Simulation summary

| formula | space group | system | theory | remark | result | measured |
|---|---|---|---|---|---|---|
| orthorhombic AgZn2F5 (silver zinc fluoride) | Cmcm | - | r2SCAN+rVV10 | - | V/N 12.6 Å³/atom | - |
| 2H-NbSe2 | - | - | r2SCAN+rVV10 | the magnetic order is undecided | maximum local magnetic moment 0.52 μ_B; spontaneous magnetization 0.15 T; absolute spin polarisation at the Fermi level 62 %; E(lowest non-FM order) − E(FM) 3 meV per magnetic atom | - |
| orthorhombic SrAgGe2 (strontium silver germanide) | Pnma | - | r²SCAN | - | V/N 23.1 Å³/atom | - |
| NaSb | P21/c | - | r2SCAN+rVV10 | - | modulus of rigidity (G) 11 GPa; tensile modulus 29 GPa | - |
| liberite (Li2BeSiO4) | - | - | r²SCAN | - | compression modulus 116 GPa | - |
| SrSiO3 | P-1 | - | r²SCAN | - | D_calc 3.84 g cm⁻³; decomposition energy (negative if stable) 16 meV atom⁻¹; cohesive energy 6.25 eV/atom | SrSiO3 (hexagonal SrSiO3): density 3.65 g/cm³ (single crystal) |
| hexagonal BaAg5 intermetallic | P6/mmm | (11-20) face | r²SCAN | - | specific surface energy 0.77 J/m^2 | - |
| Ni16HfSi15O48 | P1 | - | r2SCAN+U | - | net magnetization 0.00 μB per atom | - |
| cubic Fe13Ge3 (iron germanide) | Pm-3m | - | r²SCAN | - | net magnetization 2.09 μB per atom | - |
| orthorhombic Li2Fe2W3O12 (lithium iron tungsten oxide) | Pbcn | - | HSE | - | computed smallest direct gap 3.16 eV | - |
| monoclinic ScZrCoSi2 (scandium zirconium cobalt silicide) | C2/m | - | r²SCAN | the magnetic order is undecided | net magnetization 0.10 μB per atom | - |
| Cs3Ag2F6 | C2/c | - | r2SCAN+rVV10 | - | compression modulus 36 GPa | - |
| hexagonal SrGaAsO | P6_3mc | - | r²SCAN | - | conduction-band density of states effective mass 0.21 m₀; hole DOS mass 1.20 m₀; closest approach in energy of the next band to the lowest conduction band in the vicinity of the CBM 0.01 eV; effective electron mass mn* in the direction of lowest mass 0.09 m₀; heaviest principal electron mass 1.32 m₀; energy of the lowest opposite-spin conduction state above the conduction band minimum 0.00 eV | - |
| cubic Zr4Ru7Ge6 (zirconium ruthenium germanide) | Im-3m | (111) face | RPBE | on (111), next to Ru and Zr | ΔE‡(N2* dissociation, RPBE) 1.35 eV; activation barrier Ea for dissociating gaseous N2 on the surface, calculated with the RPBE functional 0.79 eV; dissociative chemisorption energy of N2 with fragments on neighbouring sites at the RPBE level -0.97 eV; RPBE transition-state energy for N2 dissociation 0.793 eV | - |
| tetragonal Cu8Sn intermetallic | I4/mmm | (211) face | r²SCAN | - | workfunction 4.40 eV | - |
| KS2O3 | Cc | - | r2SCAN+rVV10 | - | computed band-gap energy 4.04 eV | - |
| orthorhombic SnIrSe (tin iridium selenide) | Pbca | - | r²SCAN | - | D_calc 10.75 g cm⁻³; decomposition energy (negative if stable) 45 meV atom⁻¹; cohesive energy 4.73 eV/atom | - |
| TiV2C2 | Immm | interstitial S | r²SCAN | - | binding energy for single-S insertion 0.80 eV; volume change on inserting one S atom 9.7 Å³; total magnetic moment of the cell with one extra S atom relative to the pristine cell 0.00 μ_B | - |
| Ti8GeSi7 | P-1 | (001) surface | r²SCAN | - | workfunction 3.96 eV | - |
| tetragonal CeFe2Si2 (cerium iron silicide) | I4/mmm | (001) face | r²SCAN | - | workfunction 2.50 eV | - |
| triclinic Ag8ScAl7O16 (silver scandium aluminum oxide) | P1 | - | r²SCAN | - | D_calc 5.38 g cm⁻³; decomposition energy (negative if stable) 108 meV atom⁻¹; cohesive energy 5.16 eV/atom | - |
| rhombohedral Sr6ScGa(BO3)6 | R-3 | - | HSE | - | computed smallest direct gap 6.83 eV | - |
| rhombohedral Zr3ON | R-3 | - | HSE | - | computed band-gap energy 0.00 eV | - |
| orthorhombic GaSbO4 | Cmmm | - | r²SCAN | - | V/N 10.8 Å³/atom | - |